Simulation summary

When the zirconium-titanium pair (Zr_Hf–Ti_Hf) in o-HfO2 in Pca2_1 (charge -2, spin 1, about C1 symmetry, nucleus: Zr with 7 O at 2.03 to 2.35 Å, part of the defect, 3.67 Å from the atom with the most spin) is calculated with r2SCAN on HSE06 geometries (remark: not checked against measurements; the electron may be partly the host's own), the e²qQ/h (⁹¹Zr) is 18.7 MHz.